First-principles data

crystal	symmetry	case	theory	remark	result
[Fe(C$_{10}$H$_{12}$N$_{2}$O$_{8}$)(OH)]²⁻(aq)	-	distorted pentagonal bipyramidal, sextet, ligand bound by 2 amine N and 4 carboxyl O; ligand, in any protonation state: ethylenediaminetetraacetate	B3LYP-D4/C-PCM with no outer waters	-	shortest Fe–O bond distance to the ligand's carboxyl O 2.009 Å; greatest interatomic distance between iron and a carboxyl oxygen bonded to it 2.223 Å; Fe–N coordination bond length for the ligand's amine group 2.441 Å; d(Fe–OH) 1.952 Å
NbB2	P6/mmm	K migration by the vacancy mechanism, on Nb's site, paired with a vacancy of Nb	optB86b-vdW on r2SCAN geometries	not checked against measurements	solute–vacancy binding energy (positive = attractive) 0.01 eV
adsorbate-free Ir(111) surface	-	ordered monolayer of the thiol C6H6S (R-SH → RS* + ½ H2, R = phenyl), 5.24 molecules per nm², 2 per cell	r2SCAN+rVV10 on rev-vdW-DF2 geometries	not checked against measurements; a thicker slab probably binds a little more strongly	energy of reaction per attached molecule starting from the unfunctionalised substrate and the gas (negative if downhill) -1.80 eV
amorphous In-Zn oxide (In:Zn = 1:3)	-	Zn atom (neighbours O at 1.83, 1.85 and 1.88 Å; nearest metal Zn at 2.79 Å; 2.27 Å from the defect) at an O vacancy (charge +2; the missing O was bonded to 2 In and 2 Zn; nearest metals Zn at 2.3 Å, Zn at 2.4 Å, In at 2.5 Å, In at 2.6 Å and Zn at 2.9 Å)	HSE06 ΔSCF on r2SCAN geometries	not checked against measurements; a learned potential made the glass; without the cell's charged background, about 0.2 eV higher per unit of positive charge	E$_{B}$(Zn 2p) − ⟨E$_{B}$(Zn 2p, defect-free film)⟩ 0.86 eV
hexagonal La2O3	P-3m1	Co on La's site, net spin 6 μB at charge +2 and 5 μB at charge +1	DD-r2SCAN	the same atoms are lower as another defect; the spin is unsure; the host also self-traps holes; from an extrapolated curve; such barriers missed their lab check, and real ones can be far lower	classical hole capture barrier at charge +1 from the configuration coordinate diagram 0.00 eV
N on Si's site near the interface of pseudomorphic Si0.75Ge0.25 on Si(001)	-	7.2 Å into the Si from interface 1, at a site bonded to 4 Si	HSE06 hybrid DFT	one site in one model; this method missed its lab check	trap energy E$_{T}$ − E$_{v}$ in Si$_{0.75}$Ge$_{0.25}$ band-edge reference, vertical transition 0 → -1 0.81 eV; energy gained by relaxing the defect in charge state -1 from the geometry of charge state 0 0.18 eV; trap energy E$_{T}$ − E$_{v}$ in Si$_{0.75}$Ge$_{0.25}$ band-edge reference, vertical transition -1 → 0 0.35 eV; energy gained by relaxing the defect in charge state 0 from the geometry of charge state -1 0.28 eV; offset ΔQ of the potential energy minima in the configuration coordinate diagram, 0/-1 2.1 amu^½ Å
Ti	P6$_{3}$/mmc	Fe solute	optB86b-vdW on r2SCAN geometries	the same calculation in r2SCAN missed its lab check on differences between solutes; this route is in doubt	equilibrium activation energy for diffusion by the vacancy mechanism, relative to its most stable site 2.71 eV
Hf$_{0.5}$Zr$_{0.5}$O$_{2}$:Ag (Pca2₁, 6.25% cation-site substitution, 4.69% of O sites vacant for charge balance)	-	stress-free, one quasi-random Hf15Zr15Ag2O61 cell	DFT-LDA	not checked against measurements	Hill average of the bulk modulus, K$_{H}$ 201 GPa; G$_{VRH}$ 85 GPa